Computed values

At the DFT (PBE) level, FeTeS in P21/c shows a shortest interatomic distance of 2.341 Å. According to PBE+D3(BJ), the point defect V_As⁰ (site 1 of 2) in GaAl₅N₄As₂ in P3m1 (36-atom host supercell, chemical potentials taken from the elemental phases) (remark: doubtful: it includes the strain energy of another functional's geometry) has a formation energy of -0.1 eV. At the HSE06@PBE level, the (110) facet of rocksalt rubidium hydride in Fm3̄m (8.4 Å thick) shows a CBM depth below vacuum of 0.8 eV. According to r2SCAN meta-GGA, the point defect Siᵢ⁰ in SnGe₄Si₇ in P1 (24-atom host supercell, chemical potentials taken from the elemental phases) has a formation energy of 4.0 eV.